Simulation summary

When a (10-10)-oriented ordered Mg0.5Zn0.5Se surface (No. 186) (10.8 Å thick) is calculated with DFT-LDA, the IP is 5.9 eV.
When a (11-20)-oriented Y3C2I surface (No. 164) (3.7 Å thick) is calculated with r2SCAN meta-GGA (remark: doubtful: it includes the strain energy of another functional's geometry), the surface energy σ is 1.0 J/m².